Calculated properties

At the vdW-DF3-opt1 level, BeCs4AsP (R3m) shows a hole conductivity effective mass (directional harmonic mean) of 1.061 m0 and a mixing energy relative to Cs4BeP2 and Cs4BeAs2 in the R-3m structure of 0.434 meV per atom.
At the rVV10 level, CdPb2O2I2 (C2/m) shows a hole conductivity effective mass (directional harmonic mean) of 1.176 m0, a polycrystalline shear modulus in the Voigt-Reuss-Hill approximation of 15.51 GPa, a Hill-averaged Young's modulus of 40.40 GPa and a Poisson's ratio (Hill) of 0.303.
According to PBEsol, In3ScGa2N6 (P1) (remark: doubtful: it relaxed to a cell whose proportions differ from the given one's by over 8%) has a hole conductivity effective mass (directional harmonic mean) of 0.384 m0 and a mixing energy relative to GaIn2N3 and GaSc2N3 in the Imm2 structure of -0.355 meV per atom.
According to mBJ, ordered Cs0.5K0.5MgSb (P4mm) has a hole conductivity effective mass (directional harmonic mean) of 0.612 m0.
According to WC, CoBaSeSO8 (Cm) (remark: doubtful: the gap is so narrow that the bands may be inverted) has a hole conductivity effective mass (directional harmonic mean) of 6.475 m0.
At the PBEsol level, MgLu2TiO6 (R-3) shows a hole conductivity effective mass (directional harmonic mean) of 0.966 m0, a polycrystalline shear modulus in the Voigt-Reuss-Hill approximation of 76.30 GPa, a Hill-averaged Young's modulus of 189.8 GPa, a second-order elastic constant C11 of 283.7 GPa and a second-order elastic constant C12 of 118.1 GPa.
According to SOGGA, Ag3LiCl4 (I-42m) has a hole conductivity effective mass (directional harmonic mean) of 1.153 m0 and a median of the energy distribution of optical transitions of 8.194 eV.
At the PBEsol+D3(BJ) level, ordered AlP0.5As0.25Sb0.25 (P3m1) shows a hole conductivity effective mass (directional harmonic mean) of 0.278 m0.
At the LMBJ level, CaSrSO (I41md) shows a hole conductivity effective mass (directional harmonic mean) of 1.173 m0.
At the r²SCAN level, Zn12Si5GeO24 (P1) shows a hole conductivity effective mass (directional harmonic mean) of 3.012 m0, an ω_max(Γ) of the simulation cell of 969.1 cm-1 and a mixing energy relative to Zn2SiO4 and Zn2GeO4 in the R-3 structure of 1.363 meV per atom.
At the BLYP level, Sn2Mg2GeO8 (C2) (remark: doubtful) shows a hole conductivity effective mass (directional harmonic mean) of 2.780 m0.
According to HSEsol, a freestanding sheet of CrAgO3F (C2/m) (N = 2 layers) (remark: doubtful) has a hole conductivity effective mass (directional harmonic mean) of 4.658 m0.
At the HISS+SOC level, rhombohedral USrO4 (remark: doubtful) shows a hole conductivity effective mass (directional harmonic mean) of 2.073 m0.
At the rVV10 level, a freestanding sheet of ordered HfS1.5Se0.5 (Pm) (N = 4 layers) (remark: doubtful: two programs disagree under rVV10) shows a hole conductivity effective mass (directional harmonic mean) of 0.230 m0.
According to PBEsol, ordered ZnS0.25Te0.25Se0.5 (Pm) has a hole conductivity effective mass (directional harmonic mean) of 0.244 m0, a median of the energy distribution of optical transitions of 5.105 eV and a mixing energy relative to Zn4STe3 and Zn4SSe3 in the R3m structure of 11.41 meV per atom.
At the r²SCAN level, MgCN2 (R-3m) shows a hole conductivity effective mass (directional harmonic mean) of 1.169 m0.
According to PBEsol, SrCa2Mg3O6 (C2/m) has a hole conductivity effective mass (directional harmonic mean) of 0.855 m0 and a mixing energy relative to SrCa5O6 and SrMg5O6 in the C2/m structure of 52.58 meV per atom.
According to mTASK, ordered LiSrAs0.5P0.5 (Pmc21) has a hole conductivity effective mass (directional harmonic mean) of 0.517 m0.
According to r²SCAN, YInGaN3 (P21) (remark: doubtful) has a hole conductivity effective mass (directional harmonic mean) of 1.702 m0.
At the r²SCAN level, ordered Mg0.25Zn0.75Se0.25S0.25Te0.5 (C2) (remark: doubtful) shows a hole conductivity effective mass (directional harmonic mean) of 0.372 m0.
According to HSE06, Bi2PbSnO6 (R3) has a hole conductivity effective mass (directional harmonic mean) of 1.297 m0.
At the PBEsol level, ordered InSe0.5S0.5 (Pmn21) (remark: doubtful: it relaxed to a cell whose proportions differ from the given one's by over 8%) shows a hole conductivity effective mass (directional harmonic mean) of 0.290 m0, a polycrystalline shear modulus in the Voigt-Reuss-Hill approximation of 19.96 GPa, a Hill-averaged Young's modulus of 49.79 GPa, a Poisson's ratio (Hill) of 0.247 and an aggregate compressional wave velocity VP of 3.199 km/s.
According to HISS, Ag4SiSe4 (Cm) (remark: doubtful) has a hole conductivity effective mass (directional harmonic mean) of 1.550 m0.
According to HSE06, CoPSe (Pca21) (remark: doubtful) has a hole conductivity effective mass (directional harmonic mean) of 0.318 m0.